According to rVV10, Au2RuBr6 (space group R-3, No. 148) (remark: doubtful) has an E_f of -0.38 eV atom⁻¹.
According to HISS, FePt3B2 (space group Fmm2, No. 42) has a volume per atom of 11.8 Å3/atom.